We ran PBEsol on HSE06 geometries on Li_Al in wurtzite AlN (P6_3mc) (q = +1, S = 3/2, approximately C_3v symmetry) and found that its net spin on all the Al atoms is 0.06 electrons, its net spin on all the Li atoms is 0.10 electrons and its net spin on all the N atoms is 2.84 electrons.

We ran hybrid DFT (HSE06) on Cu_i-Ga_Al in α-Al2O3 (charge state +3, total spin 1, approximate point group C1) and found that its net spin on all the Al atoms is -0.01 electrons, its net spin on all the Cu atoms is 1.00 electrons, its net spin on all the Ga atoms is 0.00 electrons and its net spin on all the O atoms is 1.01 electrons.